Crystal	System	Theory	Remark	r(Mo-H) [Å]	Shortest Mo–Mo bond length [Å]	Length of the longest molybdenum–molybdenum bond [Å]
clean Mo(110)	surface Mo atom (bonded to H and 10 Mo; level with the adsorbate-free surface's top heavy atom; one of 3 alike) beside reacted trisilylamine (split into H7NSi3 (on Mo) and 2 × H (on Mo)), adsorbate coverage of 0.89 per nm²	r²SCAN+rVV10	other products may be lower	2.01	2.64	3.15